Calculated properties

Compound & Method & Remark & Thermodynamic threshold (T = 0 K) [eV] \\
\hline
polar dissociation of an isolated MoO2F molecule to MoOF⁺ and O⁻ by electron impact & CCSD(T)//ωB97X-D3(BJ) & not checked against measurements; some of this molecule's thresholds have a large triples correction & 13.48 \\